BaMo3Te3 [P63/m, no. 176] was studied in HSE06, where its elastic stiffness constant C33 equals 182.4 GPa, its elastic stiffness constant C44 equals 38.51 GPa, its Hill-averaged Poisson ratio equals 0.246, its longitudinal sound velocity vl (polycrystalline) equals 3.548 km/s, its vt (polycrystal) equals 2.060 km/s and its Debye temperature from elastic wave velocities equals 229.4 K.
Within PBEsol, Sc4Rh3Cu [P4/mmm, no. 123] is found to have an elastic stiffness constant C33 of 199.3 GPa, an elastic stiffness constant C44 of 58.00 GPa, a Hill-averaged Poisson ratio of 0.313, a longitudinal sound velocity vl (polycrystalline) of 5.474 km/s, a vt (polycrystal) of 2.856 km/s and a Debye temperature from elastic wave velocities of 375.2 K.
Within PBEsol, Ga2SiTe [I-42d] is found to have an elastic stiffness constant C33 of 88.88 GPa, an elastic stiffness constant C44 of 39.49 GPa, a maximum zone-centre phonon frequency ω_max of the modelled cell of 405.8 1/cm, a Hill-averaged Poisson ratio of 0.266, a longitudinal sound velocity vl (polycrystalline) of 4.561 km/s and a vt (polycrystal) of 2.575 km/s.
Hf3Zr3FeBi2 [P-62m, no. 189] was studied in PBEsol, where its elastic stiffness constant C33 equals 178.2 GPa, its elastic stiffness constant C44 equals 81.24 GPa and its Hill-averaged Poisson ratio equals 0.273.
Within PBEsol, NiAs-type nickel(II) telluride [P63/mmc, no. 194] is found to have an elastic stiffness constant C33 of 176.9 GPa, an elastic stiffness constant C44 of 30.86 GPa, a Hill-averaged Poisson ratio of 0.358, a longitudinal sound velocity vl (polycrystalline) of 4.390 km/s, a vt (polycrystal) of 2.064 km/s and a Debye temperature from elastic wave velocities of 265.5 K.
Within PBEsol, Pt5Zn4Ga [P4/mmm, no. 123] is found to have an elastic stiffness constant C33 of 246.0 GPa, an elastic stiffness constant C44 of 74.28 GPa, a Hill-averaged Poisson ratio of 0.348, a longitudinal sound velocity vl (polycrystalline) of 4.368 km/s, a vt (polycrystal) of 2.109 km/s and a Debye temperature from elastic wave velocities of 292.3 K.
Within PBEsol, Ca2AuO2Br [R-3m, no. 166] is found to have an elastic stiffness constant C33 of 112.5 GPa, an elastic stiffness constant C44 of 17.05 GPa, a Hill-averaged Poisson ratio of 0.337, a longitudinal sound velocity vl (polycrystalline) of 4.087 km/s, a vt (polycrystal) of 2.028 km/s and a Debye temperature from elastic wave velocities of 252.3 K.
Within PBEsol, TaCu2Zn3 [P4/mmm] is found to have an elastic stiffness constant C33 of 167.2 GPa, an elastic stiffness constant C44 of 113.3 GPa, a Hill-averaged Poisson ratio of 0.308, a longitudinal sound velocity vl (polycrystalline) of 4.780 km/s, a vt (polycrystal) of 2.517 km/s and a Debye temperature from elastic wave velocities of 353.2 K.
Nb2Co2Cu [P4/mbm, no. 127] was studied in r2SCAN, where its elastic stiffness constant C33 equals 278.6 GPa, its elastic stiffness constant C44 equals 84.25 GPa, its Hill-averaged Poisson ratio equals 0.349, its longitudinal sound velocity vl (polycrystalline) equals 5.782 km/s, its vt (polycrystal) equals 2.783 km/s and its Debye temperature from elastic wave velocities equals 387.9 K.
Within PBEsol, Mg2Sc2Pd [I4/mmm, no. 139] is found to have an elastic stiffness constant C33 of 75.78 GPa, an elastic stiffness constant C44 of 49.16 GPa, a Hill-averaged Poisson ratio of 0.259, a longitudinal sound velocity vl (polycrystalline) of 5.207 km/s, a vt (polycrystal) of 2.969 km/s and a Debye temperature from elastic wave velocities of 357.6 K.
Within r2SCAN, ZrPtZn [P-62m, no. 189] is found to have an elastic stiffness constant C33 of 179.7 GPa, an elastic stiffness constant C44 of 68.73 GPa, a Hill-averaged Poisson ratio of 0.352, a longitudinal sound velocity vl (polycrystalline) of 4.534 km/s, a vt (polycrystal) of 2.164 km/s and a Debye temperature from elastic wave velocities of 279.7 K.
Within PBEsol, Ti3Ir2NiGa3 [P-62m, no. 189] is found to have an elastic stiffness constant C33 of 271.2 GPa, an elastic stiffness constant C44 of 101.4 GPa, a Hill-averaged Poisson ratio of 0.289, a longitudinal sound velocity vl (polycrystalline) of 5.534 km/s, a vt (polycrystal) of 3.014 km/s and a Debye temperature from elastic wave velocities of 412.3 K.